Computed values

Calculations on ZrSiCSn [P3m1] with rev-vdW-DF2 yield a V/N of 18 Å^3/atom.